DFT results

Task: estimate the DD-RSH-CAM result for Gd on Te's site in α-TeO2 (P41212).
Answer: d_min(Gd–O), q = -1 2.22 angstrom and magnitude of the Gd displacement from its lattice site for defect charge -1 0.48 angstrom